Simulation summary

r2SCAN run on amorphous ternary oxide containing gallium and zinc in a mole ratio of 1 to 1, O atom (bonded to 2 Ga and 1 Zn; 3.50 Å from the defect) at an O vacancy with one H 2.2 Å away (charge -1; as H on metal; the missing O was bonded to 1 Ga and 3 Zn; the metals nearest to the vacant site are Zn at 1.5 Å, Zn at 1.9 Å, Zn at 2.1 Å, Ga at 2.3 Å and Ga at 3.4 Å) (remark: such values missed their lab check; a learned potential made the glass; the structure isn't a minimum in HSE06; metals trap two of the electrons) finished: C_Q(¹⁷O) = 5.85 MHz, EFG asymmetry parameter η = 0.68
LAK on r²SCAN geometries run on amorphous In-Ga-Zn oxide (In:Ga:Zn = 1:4:1), O atom (neighbours Ga at 1.93 Å (which has 3 O), Ga at 1.93 Å (4 O), Zn at 1.96 Å (4 O), In at 2.53 Å (6 O); 2.78 Å from the defect) at an O vacancy holding one H (charge +1; as H on metal; the missing O was bonded to 1 In, 2 Ga and 1 Zn; nearest metals Ga at 1.8 Å, In at 2.3 Å, Ga at 2.8 Å, Zn at 2.9 Å and Zn at 3.2 Å) (remark: such values missed their lab check; a learned potential made the glass; the sign means little, as η is near 1) finished: C_Q(¹⁷O) = -2.68 MHz, EFG asymmetry parameter η = 0.97
r2SCAN run on amorphous ternary oxide containing indium and zinc in a mole ratio of 2 to 1, O atom (bonded to 4 Zn; 3.96 Å from the defect) at interstitial H (charge +1; as a hydroxyl; nearest metals Zn at 2.4 Å, In at 2.6 Å, In at 2.7 Å, In at 2.7 Å and Zn at 3.0 Å) (remark: such values missed their lab check; a learned potential made the glass; includes a lasting rearrangement of the glass) finished: C_Q(¹⁷O) = 3.27 MHz, EFG asymmetry parameter η = 0.26
LAK on r²SCAN geometries run on amorphous phase of In-Ga-Zn-O with 3:2:1 cation stoichiometry, O atom (bonded to 1 In and 2 Ga; 2.80 Å from the defect) at an O vacancy holding two H (charge +2; as one H on metal and a hydroxyl; the missing O was bonded to 3 In and 1 Ga; nearest metals In at 2.1 Å, In at 2.2 Å, Ga at 2.4 Å, In at 2.4 Å and Ga at 3.7 Å) (remark: such values missed their lab check; a learned potential made the glass) finished: C_Q(¹⁷O) = 3.76 MHz
r2SCAN run on amorphous ternary oxide containing indium and gallium in a mole ratio of 1 to 5, O atom (bonded to 3 Ga; 3.68 Å from the defect) at interstitial H (charge -1; as a hydroxyl; nearest metals Ga at 2.5 Å, Ga at 2.6 Å, Ga at 2.8 Å, Ga at 3.0 Å and Ga at 3.2 Å) (remark: such values missed their lab check; a learned potential made the glass; metals trap two of the electrons, and in HSE06 such forms are almost never as stable as charge +1; includes a lasting rearrangement of the glass) finished: C_Q(¹⁷O) = 4.76 MHz, EFG asymmetry parameter η = 0.62
LAK on r²SCAN geometries run on amorphous ternary oxide containing indium and gallium in a mole ratio of 1 to 2, O atom (bonded to 2 In and 1 Ga; to 2 In and 2 Ga without the defect; 3.14 Å from the defect) at interstitial H (charge -1; as H on metal; nearest metals Ga at 1.6 Å, In at 1.9 Å, Ga at 2.9 Å, Ga at 3.3 Å and In at 3.6 Å) (remark: such values missed their lab check; a learned potential made the glass; usually not the lowest form at this charge) finished: C_Q(¹⁷O) = 4.64 MHz
r2SCAN run on amorphous ternary oxide containing indium and gallium in a mole ratio of 2 to 1, O atom (bonded to 1 In and 2 Ga; 2.96 Å from the defect) at an O vacancy holding one H (charge +1; as H on metal; the missing O was bonded to 1 In and 2 Ga; nearest metals Ga at 1.8 Å, Ga at 2.0 Å, In at 2.6 Å, In at 3.3 Å and In at 3.3 Å) (remark: such values missed their lab check; a learned potential made the glass) finished: C_Q(¹⁷O) = 5.04 MHz, EFG asymmetry parameter η = 0.56
HSE06 on r²SCAN geometries run on amorphous ternary oxide containing gallium and zinc in a mole ratio of 2 to 1, O atom (bonded to 3 Ga; 2.63 Å from the defect) at an O vacancy holding two H (charge 0; as two H on metals; the missing O was bonded to 2 Ga and 1 Zn; nearest metals Ga at 1.7 Å, Zn at 1.8 Å, Ga at 2.1 Å, Ga at 3.0 Å and Ga at 3.3 Å) (remark: such values missed their lab check; a learned potential made the glass) finished: C_Q(¹⁷O) = 5.55 MHz